Compound, Space group, System, Theory, Strain normal to the (0001) plane [%]
ordered Si₀.₅Ge₀.₅, P3m1, "biaxial ε∥ = +2%, (0001) plane", PBEsol, -0.706
LaYCl₆, P6̄, "biaxial ε∥ = +3%, (0001) plane", r2SCAN, -2.834
Ti₂Zr, P6/mmm, "biaxial ε∥ = +1%, (0001) plane", PBEsol, -0.631
indium gallium zinc oxide (InGaZnO₄), R3m, "biaxial ε∥ = +1.5%, (0001) plane", PBE, -1.426
Mg8S4Se3Te, P3m1, +0.75% biaxial strain in the (0001) plane, PBE, -0.575
SnSi₂, P3m1, "biaxial ε∥ = -1.2%, (0001) plane", PBE, 0.545
Sn5SeTe4, R-3m, +0.5% biaxial strain in the (0001) plane, PBEsol, -0.512
AlNiY₂O₆, R3̄, "biaxial ε∥ = +2%, (0001) plane", PBEsol, -1.488
Zn2NCl, P3m1, -1% biaxial strain in the (0001) plane, PBE+D3(BJ), 0.488
nickel monoaluminide (NiAl), R3̄m, "biaxial ε∥ = +4.5%, (0001) plane", PBEsol, -2.343
ZrTaNbVC4, R3m, +2% biaxial strain in the (0001) plane, PBEsol, -1.398
TiO2, P3221, -0.8% biaxial strain in the (0001) plane, PBE, 1.046
SnGe5Si2, R3m, +1.5% biaxial strain in the (0001) plane, PBE, -0.599
hcp Cu, P63/mmc, +1% biaxial strain in the (0001) plane, PBEsol, -0.720
Ta₅ZrHf₄Si₆, P3, "biaxial ε∥ = +2.4%, (0001) plane", PBEsol, -0.995
ordered Sn₀.₃₇₅Si₀.₁₂₅Ge₀.₅, P3m1, "biaxial ε∥ = +1%, (0001) plane", PBE, -0.382
TaCoAl10, R-3, -0.8% biaxial strain in the (0001) plane, PBEsol, 0.430
ordered Ge₀.₉Si₀.₁, R3m, "biaxial ε∥ = -3.6%, (0001) plane", PBEsol, 1.489
trigonal elemental selenium, P3₂21, "biaxial ε∥ = -3.6%, (0001) plane", PBE+D3(BJ), 2.091
ordered W₀.₅Mo₀.₅Te₂, P6̄m2, "biaxial ε∥ = -1.5%, (0001) plane", rev-vdW-DF2, 0.760
Li₅Sb, R32, "biaxial ε∥ = +0.8%, (0001) plane", PBE, -0.237
Ga₄TeSe₂S, P3m1, "biaxial ε∥ = +3%, (0001) plane", PBE+D3(BJ), -2.262
SnRu₃YSi, P6̄m2, "biaxial ε∥ = +3.6%, (0001) plane", PBE, -3.077
GaIn₃Se₂S₂, P3m1, "biaxial ε∥ = -1%, (0001) plane", PBE+D3(BJ), 0.612